We ran GGA-PBEsol on Bi substituting for Pt in L12 CrPt3 (Pm-3m) (1 in 24) (remark: doubtful) and found that its net spin moment of the cell is 24 μB.
We ran r2SCAN+rVV10 on the point defect Pb_In in InGa7Se6S2 (P3m1) (1 out of 4) (remark: doubtful: the moment doesn't fit the electron count, so bands are partly filled on this k-mesh) and found that its net spin moment of the cell is 0.778 μB and its largest spin moment on one atom is 0.159 μB.